DFT (LDA) gives Ti₃MoCo₂Si₂Ge in Pm (remark: doubtful: it includes the strain energy of another functional's geometry) an E_f of -0.77 eV per atom.